Calculated properties

Fm-3m Ni(111) deposited on P-3m1 BaMg2P2(10-11) | r2SCAN+rVV10 | shortest distance across the interface 2.32 angstrom | interfacial dipole shift 2.54 eV
Fm-3m NbN(100) deposited on I-43d Th3P4(100) | r2SCAN+rVV10 | shortest distance across the interface 2.36 angstrom | interfacial dipole shift 0.0740 eV
Fm-3m Au(100) deposited on Pm-3m Na3OCl(100), coincidence cell 2 | r2SCAN+rVV10 | shortest distance across the interface 2.25 angstrom | interfacial dipole shift 1.78 eV
P6_3/mmc Hf(0001) deposited on R-3c Al2O3(0001) | r2SCAN+rVV10 | shortest distance across the interface 2.23 angstrom | interfacial dipole shift 1.46 eV
P4/mmm CoPt(001) on Pnma LaFeO3(100) | r2SCAN+rVV10 | shortest distance across the interface 1.91 angstrom | interfacial dipole shift 0.346 eV
Fm-3m Al(100) deposited on Pnma AlO2H(100) | r2SCAN+rVV10 | shortest distance across the interface 2.88 angstrom | interfacial dipole shift 0.466 eV
Fm-3m Fe3Al(111) deposited on P6_3/mmc InSe(0001) | r2SCAN+rVV10 | shortest distance across the interface 2.32 angstrom | interfacial dipole shift -1.56 eV
P2/c ZnWO4(010) deposited on P3_121 AlAsO4(01-12) | r2SCAN+rVV10 | shortest distance across the interface 1.82 angstrom
I4/mcm Ir3Si(001) on P2/c YTaO4(001) | r2SCAN+rVV10 | shortest distance across the interface 2.06 angstrom | interfacial dipole shift 0.170 eV
I4/mmm TiAl3(001) on F-43m ZnSe(110) | r2SCAN+rVV10 | shortest distance across the interface 2.64 angstrom | interfacial dipole shift -0.110 eV
I4_1/amd Sn(100) deposited on Fd-3m C(111) | r2SCAN+rVV10 | shortest distance across the interface 2.32 angstrom
Pm-3m NiAl(110) deposited on Pnma LaYO3(001) | r2SCAN+rVV10 | shortest distance across the interface 1.82 angstrom | interfacial dipole shift 2.15 eV
R-3c Zr3O(0001) deposited on I4_122 CdAs2(110) | r2SCAN+rVV10 | shortest distance across the interface 2.57 angstrom | interfacial dipole shift -0.187 eV
P-3m1 NiTe2(0001) on Cccm SrGa2Te4(110), fit 2 | r2SCAN+rVV10 | shortest distance across the interface 2.73 angstrom | interfacial dipole shift -0.476 eV
P6_3/mmc Cr2AlC(0001) deposited on P-3m1 AgScSe2(10-12), coincidence cell 3 | r2SCAN+rVV10 | shortest distance across the interface 2.42 angstrom | interfacial dipole shift 0.411 eV
Cmcm BaPd(010) deposited on F-43m BP(110) | r2SCAN+rVV10 | shortest distance across the interface 2.56 angstrom | interfacial dipole shift -2.96 eV
P4/mmm NbIr(110) deposited on Imma Zn2SnO4(001) [spinel (100)] | r2SCAN+rVV10 | shortest distance across the interface 1.86 angstrom
P63/mmc C(0001) on P3121 AlPO4(0001) | r2SCAN+rVV10 | shortest distance across the interface 3.07 angstrom | interfacial dipole shift -0.0809 eV
Fm-3m VN(100) deposited on Fm-3m PbS(100), coincidence cell 2 | r2SCAN+rVV10 | shortest distance across the interface 2.98 angstrom | interfacial dipole shift -0.0425 eV
I4/mmm ZrAl3(101) deposited on P6_3/m AcBr3(10-11) | r2SCAN+rVV10 | shortest distance across the interface 2.55 angstrom | interfacial dipole shift 0.173 eV
I4_1/amd Mo2N(001) deposited on P-4m2 CdZnTe2(001) [zincblende (100)], coincidence cell 3 | r2SCAN+rVV10 | shortest distance across the interface 2.73 angstrom | interfacial dipole shift -0.743 eV
Pm-3m ZrIr3(110) deposited on Fm-3m Li3Sb(110) | r2SCAN+rVV10 | shortest distance across the interface 2.48 angstrom | interfacial dipole shift 0.656 eV
Pm-3n Nb3Ge(110) deposited on R-3m Sr3P2O8(01-12) | r2SCAN+rVV10 | shortest distance across the interface 2.09 angstrom | interfacial dipole shift 1.54 eV
Pm-3m Ba3SnO(110) deposited on P6_3/mmc MoS2(0001) | r2SCAN+rVV10 | shortest distance across the interface 3.05 angstrom | interfacial dipole shift -2.91 eV
C2/m Hf2Te(001) deposited on Amm2 BaTiO3(010) | r2SCAN+rVV10 | shortest distance across the interface 1.95 angstrom | interfacial dipole shift -0.0948 eV
Fm-3m LaS(100) deposited on P-42m AgIn5Se8(001) | r2SCAN+rVV10 | shortest distance across the interface 3.04 angstrom | interfacial dipole shift -2.45 eV
Cmcm ZrSi2(010) deposited on Pbcn CaNb2O6(010) | r2SCAN+rVV10 | shortest distance across the interface 2.05 angstrom | interfacial dipole shift -0.407 eV
Fm-3m NbN(100) deposited on Fm-3m Mg2Si(111) | r2SCAN+rVV10 | shortest distance across the interface 2.10 angstrom | interfacial dipole shift 0.324 eV
Im-3m Nb(100) deposited on Fm-3m PbS(100) | r2SCAN+rVV10 | shortest distance across the interface 2.43 angstrom | interfacial dipole shift -0.451 eV
P-3m1 PdTe2(0001) deposited on Ia-3 Y2O3(110) | r2SCAN+rVV10 | shortest distance across the interface 2.02 angstrom | interfacial dipole shift 1.20 eV
P6_3/mmc Os(0001) deposited on Fm-3m BaSe(100) | r2SCAN+rVV10 | shortest distance across the interface 2.64 angstrom | interfacial dipole shift 3.11 eV
Im-3m Nb(110) deposited on Pnma Ca2Sn(100) | r2SCAN+rVV10 | shortest distance across the interface 2.70 angstrom | interfacial dipole shift 2.51 eV